[HSE06] F2O2Sr2 (space group No. 12): calculated band gap = 5.47 eV
[r2SCAN] Heusler Co2NbAl (space group Fm-3m): elongation of the equilibrium shape = 1, flatness of the equilibrium shape = 1, mean surface energy of the equilibrium shape = 2.74 J/m², formation energy of a 5 nm particle = -0.174 eV per atom, sphericity of the equilibrium shape = 0.94
[r2SCAN] NY5 (space group No. 166): density = 4.67 g/cm³, energy above competing phases = 69 meV/atom, cohesive energy = 4.82 eV/atom, states at Fermi level = 0.70 per eV per atom
[r2SCAN, against HSE06's band edges] O6TiZr2 (space group No. 136), iridium at the titanium position: defect's donor level, below the conduction-band bottom = 2.43 eV, defect's acceptor level, above the valence-band top = 2.36 eV, defect's deepest level, from the nearer band edge = 1.84 eV